Computed values

We ran PET-MAD-S 1.6 (machine-learned potential) on TaTe₄ [P4/mcc] (-3.6% (001) biaxial strain, out-of-plane dimension fixed) and found that its minimum optical phonon frequency ω_min at the Γ point (imaginary modes negative) is 52.53 cm^-1.
When RbKCl₂ [P4/mmm] is calculated with DFT-PBE, the minimum optical phonon frequency ω_min at the Γ point (imaginary modes negative) is 50.04 cm^-1, the ε_∞ (isotropic average) is 2.278, the static refractive index n(0) averaged over directions is 1.509 and the birefringence (n_e − n_o) is 0.000.
We ran DFT-PBE on zinc-blende GaSb (under uniaxial strain of +3% in the [111] direction) and found that its minimum optical phonon frequency ω_min at the Γ point (imaginary modes negative) is 201.9 cm^-1.
We ran SevenNet-0 (machine-learned potential) on TiNiSi [P6̄2m] and found that its minimum optical phonon frequency ω_min at the Γ point (imaginary modes negative) is 123.2 cm^-1.
We ran DFT-PBEsol on ZrHf₂N₄ [R3m] and found that its minimum optical phonon frequency ω_min at the Γ point (imaginary modes negative) is 64.48 cm^-1.
We ran DFT (LDA) on SnGeO₄ [Cmmm] ((001) in-plane biaxial strain of -1%) and found that its minimum optical phonon frequency ω_min at the Γ point (imaginary modes negative) is 121.5 cm^-1.
We ran DFT-PBEsol on AlMoN₂ [P3̄m1] and found that its minimum optical phonon frequency ω_min at the Γ point (imaginary modes negative) is 238.0 cm^-1.
We ran PET-MAD-S 1.6 (machine-learned potential) on Ca₃Hf₃Pb₂C₂ [P4̄m2] and found that its minimum optical phonon frequency ω_min at the Γ point (imaginary modes negative) is -111.3 cm^-1.
We ran DFT-PBEsol on AlC [P6₃/mmc] and found that its minimum optical phonon frequency ω_min at the Γ point (imaginary modes negative) is 149.7 cm^-1.
We ran DFT-PBEsol on wurtzite BeTe [P63mc] (+1.5% uniaxial strain along [11-20]) and found that its minimum optical phonon frequency ω_min at the Γ point (imaginary modes negative) is 65.09 cm^-1 and its ε_∞ (isotropic average) is 7.475. Experimentally, unstrained BeTe (zinc blende, F-43m) has an electronic permittivity of 7 (298 K, infrared reflection).
When Na₃CaYSe₄ [P4̄3m] is calculated with DFT-PBEsol (remark: doubtful), the minimum optical phonon frequency ω_min at the Γ point (imaginary modes negative) is 40.84 cm^-1.
We ran PET-OMat-S (machine-learned potential) on Co₂P [Fm3̄m] ((001) in-plane biaxial strain of +0.75%) and found that its minimum optical phonon frequency ω_min at the Γ point (imaginary modes negative) is 281.3 cm^-1.
When LaLuO2S [P3m1] (-1.5% biaxial strain in the (0001) plane) is calculated with DFT-PBE, the minimum optical phonon frequency ω_min at the Γ point (imaginary modes negative) is 41.29 cm^-1.
When Ba₂ZrTiO₆ [P4mm] ((001) in-plane biaxial strain of +1.5%) is calculated with DFT-PBEsol, the minimum optical phonon frequency ω_min at the Γ point (imaginary modes negative) is 81.03 cm^-1, the ε_∞ (isotropic average) is 5.393, the static refractive index n(0) averaged over directions is 2.322 and the birefringence (n_e − n_o) is -0.075.
When YAuO2 [P63/mmc] (+3% biaxial strain in the (0001) plane, other dimensions held) is calculated with DFT-PBE, the minimum optical phonon frequency ω_min at the Γ point (imaginary modes negative) is 35.59 cm^-1, the ε_∞ (isotropic average) is 5.197 and the static refractive index n(0) averaged over directions is 2.280.
When ZnCdTe2 [P-4m2] (+2.4% biaxial strain in the (001) plane) is calculated with DFT-r2SCAN, the minimum optical phonon frequency ω_min at the Γ point (imaginary modes negative) is 46.73 cm^-1.